Simulation summary

VCo3 (Pm-3m) was studied in DFT-LDA, where its density of states within about 0.4 eV of the Fermi level equals 0.971 states/eV per atom.
Within GGA-PBEsol, a neutral Co-on-Cr antisite defect (Co_Cr) in CrCoB (Fmmm) (periodic cell with 36 atoms) is found to have a density of states within about 0.4 eV of the Fermi level of 0.954 states/eV per atom, a spin polarisation near the Fermi level of -7.08 %, a net spin moment of the cell of 10.23 μB and a largest spin moment on one atom of 0.818 μB.
MgSc4Zr (P4/mmm) was studied in MS-B86bl, where its density of states within about 0.4 eV of the Fermi level equals 1.387 states/eV per atom.
Pd incorporated on the Al sublattice (Pd_Al) (site 2 of 2) in D022 TaAl3 (on 1 of 27 sublattice sites) was studied in r²SCAN, where its density of states within about 0.4 eV of the Fermi level equals 0.258 states/eV per atom.